Computed values

Calculations on CF3 adsorbed on Rh(111) already carrying 4.0 N adatoms per square nanometre (1.01 nm² cell) with rev-vdW-DF2 (remark: this method missed its lab check on clean surfaces) yield a formation energy w.r.t. HF(g) + CH4(g) + H2(g) of 2.21 eV and a ΔE_ads relative to the clean surface (positive = weaker adsorption) of 0.11 eV.